| crystal | space group | functional | result |
|---|---|---|---|
| Ba<sub>2</sub>DyBiO<sub>6</sub> (barium dysprosium bismuth oxide) | Fm-3m | r2SCAN | electron DOS mass m<sub>de</sub> 0.68 m₀; electron effective density of states (Nc) at room temperature 1.4e+19 cm⁻³; energy of the next conduction band above the lowest one 2.40 eV; hole effective mass 2.2 m₀; valence-band density-of-states effective mass 7.3 m₀; effective density of states for holes at room temperature 5e+20 cm⁻³ |
| Rb<sub>4</sub>La<sub>3</sub>BiS<sub>8</sub> (rubidium lanthanum bismuth sulfide) | R-3m | r2SCAN+rVV10 | electron DOS mass m<sub>de</sub> 1.3 m₀; electron effective density of states (Nc) at room temperature 3.7e+19 cm⁻³; energy of the next conduction band above the lowest one 0.00 eV; hole effective mass 1.8 m₀; valence-band density-of-states effective mass 7.0 m₀; effective density of states for holes at room temperature 4.7e+20 cm⁻³ |
| ordered Mg<sub>0.5</sub>Cd<sub>0.5</sub>CoF<sub>4</sub> | Cmmm | r2SCAN+U | electron DOS mass m<sub>de</sub> 0.54 m₀; electron effective density of states (Nc) at room temperature 1e+19 cm⁻³; energy separation to the next conduction band of the same spin 0.31 eV; valence-band density-of-states effective mass 28 m₀; effective density of states for holes at room temperature 3.6e+21 cm⁻³; ΔE to next VB (same spin) 0.00 eV |
| Sr<sub>2</sub>AlSbTe<sub>5</sub> | Cmc2<sub>1</sub> | r2SCAN+rVV10 | electron DOS mass m<sub>de</sub> 0.88 m₀; electron effective density of states (Nc) at room temperature 2.1e+19 cm⁻³; energy of the next conduction band above the lowest one 0.00 eV; hole effective mass 0.43 m₀; valence-band density-of-states effective mass 0.72 m₀; effective density of states for holes at room temperature 1.5e+19 cm⁻³ |
| GeSi | P-3m1 | r2SCAN | electron DOS mass m<sub>de</sub> 1.0 m₀; electron effective density of states (Nc) at room temperature 2.6e+19 cm⁻³; energy of the next conduction band above the lowest one 0.36 eV; hole effective mass 0.34 m₀; valence-band density-of-states effective mass 0.54 m₀; effective density of states for holes at room temperature 9.9e+18 cm⁻³ |
| K4LaNp3O12 | Im-3m | r2SCAN | electron DOS mass m<sub>de</sub> 1.7 m₀; electron effective density of states (Nc) at room temperature 5.7e+19 cm⁻³; energy separation to the next conduction band of the same spin 0.01 eV; absolute energy difference between the majority- and minority-spin conduction band edges 0.23 eV; hole effective mass 10 m₀; valence-band density-of-states effective mass 7.0 m₀ |
| Ca2MnO4 | I41/acd | r2SCAN+U | electron DOS mass m<sub>de</sub> 1.6 m₀; electron effective density of states (Nc) at room temperature 5.1e+19 cm⁻³; energy separation to the next conduction band of the same spin 0.00 eV; hole effective mass 2.7 m₀; valence-band density-of-states effective mass 4.4 m₀; effective density of states for holes at room temperature 2.4e+20 cm⁻³ |
| C<sub>11</sub>H<sub>9</sub>F<sub>3</sub>N<sub>2</sub>O<sub>3</sub> | P-1 | r2SCAN+rVV10 | electron DOS mass m<sub>de</sub> 10 m₀; electron effective density of states (Nc) at room temperature 8e+20 cm⁻³; energy of the next conduction band above the lowest one 0.03 eV; hole effective mass 5.0 m₀; valence-band density-of-states effective mass 5.7 m₀; effective density of states for holes at room temperature 3.4e+20 cm⁻³ |
| Li6TiI8 | #166 | r2SCAN+U+rVV10 | electron DOS mass m<sub>de</sub> 6.6 m₀; electron effective density of states (Nc) at room temperature 4.2e+20 cm⁻³; energy separation to the next conduction band of the same spin 0.71 eV; hole effective mass 16 m₀; valence-band density-of-states effective mass 12 m₀; effective density of states for holes at room temperature 1e+21 cm⁻³ |
| Pb<sub>2</sub>Sb<sub>2</sub>Te<sub>5</sub> | P-3m1 | r2SCAN+rVV10 | electron DOS mass m<sub>de</sub> 0.42 m₀; electron effective density of states (Nc) at room temperature 6.8e+18 cm⁻³; energy of the next conduction band above the lowest one 0.17 eV; hole effective mass 0.18 m₀; valence-band density-of-states effective mass 0.19 m₀; effective density of states for holes at room temperature 2e+18 cm⁻³ |
| RbMgInF6 | Imma | r2SCAN | electron DOS mass m<sub>de</sub> 0.64 m₀; electron effective density of states (Nc) at room temperature 1.3e+19 cm⁻³; energy of the next conduction band above the lowest one 2.56 eV; hole effective mass 6.7 m₀; valence-band density-of-states effective mass 9.1 m₀; effective density of states for holes at room temperature 6.9e+20 cm⁻³ |
| K4Ge(P2S6)2 | C2/c | r2SCAN+rVV10 | electron DOS mass m<sub>de</sub> 3.4 m₀; electron effective density of states (Nc) at room temperature 1.6e+20 cm⁻³; energy of the next conduction band above the lowest one 0.00 eV; hole effective mass 3.3 m₀; valence-band density-of-states effective mass 4.6 m₀; effective density of states for holes at room temperature 2.5e+20 cm⁻³ |
| AuGaO<sub>2</sub> (gold gallium oxide) | P6<sub>3</sub>/mmc | r2SCAN | electron DOS mass m<sub>de</sub> 0.42 m₀; electron effective density of states (Nc) at room temperature 6.7e+18 cm⁻³; energy of the next conduction band above the lowest one 1.45 eV; hole effective mass 0.67 m₀; valence-band density-of-states effective mass 3.0 m₀; effective density of states for holes at room temperature 1.3e+20 cm⁻³ |
| KBiGeTe3 | P3m1 | r2SCAN+rVV10 | electron DOS mass m<sub>de</sub> 0.68 m₀; electron effective density of states (Nc) at room temperature 1.4e+19 cm⁻³; energy of the next conduction band above the lowest one 0.19 eV; hole effective mass 1.1 m₀; valence-band density-of-states effective mass 5.8 m₀; effective density of states for holes at room temperature 3.5e+20 cm⁻³ |
| NaLiB<sub>4</sub>O<sub>7</sub> | Fdd2 | r2SCAN | electron DOS mass m<sub>de</sub> 0.65 m₀; electron effective density of states (Nc) at room temperature 1.3e+19 cm⁻³; energy of the next conduction band above the lowest one 0.96 eV; hole effective mass 8.1 m₀; valence-band density-of-states effective mass 7.0 m₀; effective density of states for holes at room temperature 4.7e+20 cm⁻³ |
| orthorhombic CaVO3 | Pnma | r2SCAN+U | electron DOS mass m<sub>de</sub> 1.3 m₀; electron effective density of states (Nc) at room temperature 3.7e+19 cm⁻³; energy separation to the next conduction band of the same spin 0.61 eV; hole effective mass 4.9 m₀; valence-band density-of-states effective mass 22 m₀; effective density of states for holes at room temperature 2.7e+21 cm⁻³ |